compound & symmetry & method & remark & m$_e$* [m_0] \\
\hline
AlOPSe$_2$Te & P1 & r2SCAN & doubtful & 1.02 \\